Calculated properties

We ran DFT-HSE06 on Ni$_5$S$_5$O$_3$ (Cm, No. 8) (remark: doubtful: it includes the strain energy of another functional's geometry) and found that its energy of mixing from Ni5O8 and Ni5S8 in the C2/m structure is 222.2 meV/atom.